When the (10-11) face of Y2Cu3Zn8Al6 [R-3m] is calculated with PBEsol, the surface energy σ is 1.23 J/m2.
When Ba6Mg12Bi11Sb [P31m] is calculated with r2SCAN, the incompressibility is 36 GPa.
We ran anisotropic Eliashberg theory in r2SCAN on Y2Mg3Ru [P4/mmm] (spin-orbit: if heavy) and found that its anisotropic Eliashberg Tc (r2SCAN, with any spin-orbit correction) is 0.0 K.
We ran r2SCAN+rVV10 on Y3Sb2Te3 [I4/mmm] and found that its mean atomic volume is 29.9 Å3/atom.
We ran rev-vdW-DF2 on alpha-PtO2 [P-3m1] and found that its formation energy per atom is -0.56 eV/atom. When PtO2 (phase not stated) is measured, the formation enthalpy is -133.98 kJ/mol (298 K).
When the (120) face of LiBe2BO4 [Pmn21] is calculated with r2SCAN, the surface energy σ is 1.22 J/m2.
When AlReO4 [C2/m] is calculated with r2SCAN, the incompressibility is 264 GPa.
We ran HSE06 on Cs2Cu2GeSe4 [Ibam] and found that its net magnetization is 0.00 μB per atom.